Simulation summary

Q: What does PW91 give for CoCu (space group P-6m2)?
A: The magnetic moment is 0.83 μB/atom.

Task: estimate the PET-OMat-S (machine-learned potential) result for Mg4Se3S (space group P-43m).
Answer: lowest optical phonon at the zone centre (negative if imaginary) 78.27 cm⁻¹

As measured, SnO2 (P42/mnm) has a band gap of 3.5 eV (approximate).
Task: estimate the HSE06@PBE result for SnO2 (tin dioxide) (space group C2221).
Answer: theoretical band gap 3.68 eV

Task: estimate the DFT (PBEsol) result for Cd2ZnTe3 (space group Cmc21).
Answer: volume 32.0 Å³/atom

Q: What does PBEsol+D3(BJ) give for NaInTe2 (space group I4/mcm)?
A: The theoretical smallest direct gap is 0.752 eV.

Task: estimate the DFT (PBEsol) result for MgZn5Se3Te3 (space group P3m1).
Answer: density 5.204 g/cm³, mean distance to the nearest neighbour 2.501 Å, lattice constant a 4.170 Å, lattice constant c 20.57 Å and mean distance from the Zn site to its 4 nearest neighbours 2.551 Å

Q: What does DFT (PBEsol) give for TaWRu2 (space group Pmmm)?
A: The formation energy is -0.04 eV/atom.

Task: estimate the DFT (PBEsol) result for Ir2Pd (space group I4/mmm) (-1% uniaxial strain along [001]).
Answer: density of states within about 0.2 eV of the Fermi level 1.303 states/eV per atom

Q: What does DFT-LDA give for Sn2Mo2S7Se (space group P3m1)?
A: The volume is 19.3 Å³/atom.

Q: What does WC give for Al (aluminum) (remark: doubtful)?
A: The mean Fermi velocity is 14.99 10⁵ m/s.

Task: estimate the rev-vdW-DF2 result for ScGe2SbS5 (space group P3m1).
Answer: theoretical band gap 0.77 eV

Q: What does PBE+D3(BJ) give for Tl2SbBi (space group P4/mmm) (remark: doubtful)?
A: The mean Fermi velocity is 6.581 10⁵ m/s.